First-principles data

CaRh₂As₂ [I4/mmm], spin-orbit: if heavy by anisotropic Eliashberg theory in r2SCAN → anisotropic Eliashberg T_c (r2SCAN, with any spin-orbit correction) 3.1 K